Calculated properties

PdCd7 [Pmm2] | PW91 | density of electronic states g(E) within roughly 0.2 eV on either side of the Fermi level 0.255 states/eV per atom
NiAs-type SnCu, +1% [0001] uniaxial strain, lateral dimensions fixed | PBEsol+D3(BJ) | density of electronic states g(E) within roughly 0.2 eV on either side of the Fermi level 0.325 states/eV per atom | ⟨v_F⟩ 11.10 10⁵ m/s